According to PBEsol, Mg2Sc2Co(110) surface in I4/mmm (t_film = 8.8 Å) has a surface energy of 1.13 J/m2.
At the LDA level, LaAg3Al(100) surface in I4mm (t_film = 6.4 Å) (remark: doubtful: it includes the strain energy of another functional's geometry) shows a surface energy of 1.14 J/m2.
According to HSE06, the (11-20) surface of TiNbC in R3m (7.7 Å film) (remark: doubtful: it includes the strain energy of another functional's geometry) has a surface energy of 3.21 J/m2.
According to HSE06, Ag2GaAl6(100) surface in C2/m (t_film = 8.5 Å) (remark: doubtful: it includes the strain energy of another functional's geometry) has a surface energy of 0.95 J/m2.
At the HSE06 level, In4Bi(001) surface in C2/m (t_film = 11.0 Å) (remark: doubtful: it includes the strain energy of another functional's geometry) shows a surface energy of 0.38 J/m2.
According to PBEsol, RbAlSbH(11-20) surface in R3m (t_film = 8.7 Å) has a surface energy of 0.36 J/m2.
According to HSE06, Co2Cu2Al(101) surface in I4/mmm (t_film = 8.2 Å) (remark: doubtful: it includes the strain energy of another functional's geometry) has a surface energy of 1.30 J/m2.
At the PBEsol level, the (100) surface of LaRhGeO in P4/nmm (8.2 Å film) shows a surface energy of 1.40 J/m2.